{"formula": "BN", "sg": "F-43m", "case": "Sb on B's site, charge +1, 1 unpaired electron", "xc": "r²SCAN", "Sb displacement from the ideal lattice site [angstrom]": 0.16}